At the r2SCAN level, the B_C defect in Ca2NiAgC (No. 123) (1 in 6) shows a cell parameter a of 5.171 Å, a cell parameter along the c axis of 3.619 Å, a ⟨d_NN⟩ (dopant site, 2-fold coordination) of 1.882 Å and a volume change per atom of 1.385 %. According to HSE06, Cr4Ni (No. 69) has an electronic density of states near the Fermi level (within about 0.2 eV) of 0.582 states/eV per atom. According to HSE06, the (110) surface of NbWO4 (I41md) (7.3 Å film) has a work function Φ of 4.8 eV. At the PBEsol level, RuSeTe (No. 14) shows a S-wave velocity of the polycrystalline material of 3.059 km/s and an elastic-constant Debye temperature T_D of 371.6 K. According to r2SCAN, Cd2GeAs4 (Pnma) (remark: doubtful: the k-points may have missed a band edge, or a crossing of bands) has a theoretical maximum bandgap in the neighbourhood of the Fermi energy of 0.539 eV and a theoretical highest occupied to lowest unoccupied eigenvalue gap of 0.539 eV. At the vdW-DF2 level, the Pb_Al defect in Co2Cu2Al (No. 166) (1 in 7) (remark: doubtful: the cells may be in different spin or electronic states, so their differences needn't come from the stated change) shows an electronic density of states near the Fermi level (within about 0.4 eV) of 0.948 states/eV per atom and a net spin magnetisation per cell of 13.03 Bohr magnetons. According to LDA, the (100) surface of K2CdGeO4 (I-4) (14.7 Å film) has an electron affinity (EA) of 3.9 eV. At the r2SCAN0 level, the neutral Au_i defect in ScAuO3 (No. 65) (30-atom cell) shows a theoretical maximum bandgap in the neighbourhood of the Fermi energy of 0.881 eV, a theoretical highest occupied to lowest unoccupied eigenvalue gap of 0.881 eV, a net spin magnetisation per cell of 1 Bohr magnetons and a maximum spin magnetic moment on a single atom of 0.379 Bohr magnetons. At the evGW0@r2SCAN level, MgZnS2 (No. 122) shows a theoretical maximum bandgap in the neighbourhood of the Fermi energy of 4.385 eV and a theoretical highest occupied to lowest unoccupied eigenvalue gap of 4.385 eV. According to HSE06, the neutral V_N defect (next to 2 In, 2 Sc and 2 Y) in Y2Sc5InN8 (No. 123) (32-atom cell) has a theoretical maximum bandgap in the neighbourhood of the Fermi energy of 0.410 eV and a theoretical highest occupied to lowest unoccupied eigenvalue gap of 0.000 eV. According to r2SCAN, TaSi7C8 (No. 8) has a cell parameter a of 21.20 Å, a length of lattice vector b of 3.113 Å and a cell parameter along the c axis of 5.434 Å. At the PET-OMat-S+D3(BJ) (machine-learned potential) level, the Au_Mg defect in MgTiF6 (No. 225) (1 in 8) shows an energy of substitution of 9.1 eV. At the PBEsol level, the BaMg2Ag2Ga2 (10-11) surface (No. 166) (11.6 Å film) shows a surface energy per unit area of 1.0 J m-2. At the PBEsol level, KHg4BiAs2 (No. 99) shows a volume per atom of 27 Å3/atom. According to HSE06+D3, LaFAt2 (No. 160) has a theoretical lowest direct band-gap energy E_dir of 3.105 eV. At the PBEsol level, the neutral V_S defect (4-fold site) in a sheet of Sn2S3 (30-atom cell) shows an electron affinity (EA) of 4.7 eV. According to SOGGA, Y6AuSe5 (No. 12) (remark: doubtful: it includes the strain energy of another functional's geometry) has a ΔH_f of -1.7 eV/atom. At the PET-OMat-S (machine-learned potential) level, TaNbNi2Al4 (No. 8) shows a softest optical mode frequency at q = 0 (negative if unstable) of 73.33 1/cm. According to OFR2, Ga substituting for Al in NbCo3Al2 (P4/mmm) (1 in 8) has an electronic density of states near the Fermi level (within about 0.4 eV) of 0.582 states/eV per atom. According to HSE06, SnSi3CGe3 (Pmm2) has an electronic density of states near the Fermi level (within about 0.4 eV) of 0.092 states/eV per atom. At the r2SCAN level, Cs2RbTaS2Se2 (No. 42) shows an average electron effective mass of 0.93 mₑ. At the r2SCAN+D3(BJ) level, a 2D sheet of PbCdBr2I2 (No. 12) (4 layers) shows a hole eff. mass (directional harmonic avg.) of 0.721 mₑ. At the HSE06 level, CdGa2GeO6 (No. 15) (remark: doubtful: it includes the strain energy of another functional's geometry) shows a ΔH_f of -1.7 eV/atom. According to HSE06, Rb4PtAs2 (No. 166) has an electronic density of states near the Fermi level (within about 0.4 eV) of 0.635 states/eV per atom.